Computed values

baddeleyite-type HfO2, vacancy-vacancy pair (VO–VHf), O site with Hf coordination number 3 and average bond distance 2.08 Å, supercell moment 0 μB for charge -2, 1 μB for charge -3, metastable atomic arrangement for charge -3; HISS (remark: from an extrapolated curve; such barriers missed their lab check, and real ones can be far lower); Marcus barrier height for electron trapping at the defect with charge -2: 0.12 eV
m-ZrO2, N on the O site (NO), O site with Zr coordination number 3 and average bond distance 2.09 Å, supercell moment 1 μB for charge +2, 0 μB for charge +1, metastable atomic arrangement for charge +1; HSE06 (remark: it has rearranged away from the named sites; one charge is never the lowest (negative U); the host also self-traps holes; such barriers missed their lab check, and real ones can be far lower); Marcus barrier for valence-band hole capture by the +1 charge state: 0.08 eV